Simulation summary

With DFT-r2SCAN, we obtain for an O atom (bonded to 1 Ga and 2 Zn; 3.96 Å from the defect) at interstitial H (charge -1; as a hydroxyl; nearest metals Zn at 2.2 Å, Zn at 2.4 Å, Zn at 2.4 Å, Zn at 2.5 Å and Zn at 2.6 Å) in a-Ga-Zn-O (cation ratio Ga:Zn = 1:2) (remark: not checked against measurements; a learned potential made the glass; metals trap two of the electrons, and in HSE06 such forms are almost never as stable as charge +1; includes a lasting rearrangement of the glass; without the cell's charged background, about 0.2 eV higher per unit of positive charge; with the core hole its sign may differ) an initial-state O 1s binding-energy shift (relative to its element's mean in the defect-free film) of -0.07 eV and an initial-state O 1s binding-energy shift (relative to the same atom without the defect) of 0.03 eV.
Calculations on an O atom (bonded to 3 Ga; 2.93 Å from the defect) at an O vacancy holding two H (charge +2; as one H on metal and a hydroxyl; the missing O was bonded to 3 Ga; nearest metals Ga at 1.8 Å, Ga at 1.8 Å, Ga at 2.3 Å, Ga at 2.9 Å and Ga at 3.3 Å) in amorphous Ga2O3 (a-Ga2O3) with DFT-r2SCAN (remark: not checked against measurements; a learned potential made the glass; without the cell's charged background, about 0.2 eV higher per unit of positive charge; with the core hole its sign may differ) yield an initial-state O 1s binding-energy shift (relative to its element's mean in the defect-free film) of -0.04 eV and an initial-state O 1s binding-energy shift (relative to the same atom without the defect) of 0.19 eV.
With DFT-r2SCAN, we obtain for an O atom (bonded to 2 In and 1 Ga; 2.96 Å from the defect) at an O vacancy holding two H (charge +2; as one H on metal and a hydroxyl; the missing O was bonded to 2 In and 1 Ga; nearest metals Ga at 1.9 Å, In at 2.2 Å, In at 2.2 Å, In at 3.4 Å and In at 3.7 Å) in a-In-Ga-O (cation ratio In:Ga = 2:1) (remark: not checked against measurements; a learned potential made the glass; without the cell's charged background, about 0.2 eV higher per unit of positive charge; with the core hole its sign may differ) an initial-state O 1s binding-energy shift (relative to its element's mean in the defect-free film) of 0.03 eV and an initial-state O 1s binding-energy shift (relative to the same atom without the defect) of 0.09 eV.
With DFT-r2SCAN, we obtain for an O atom (bonded to 4 In; to 3 In without the defect; 3.74 Å from the defect) at interstitial H (charge +1; as a hydroxyl; nearest metals In at 2.4 Å, In at 2.6 Å, In at 2.7 Å, In at 2.9 Å and In at 3.0 Å) in amorphous In2O3 (a-In2O3) (remark: not checked against measurements; a learned potential made the glass; without the cell's charged background, about 0.2 eV higher per unit of positive charge; with the core hole its sign may differ) an initial-state O 1s binding-energy shift (relative to its element's mean in the defect-free film) of 0.20 eV and an initial-state O 1s binding-energy shift (relative to the same atom without the defect) of 0.09 eV.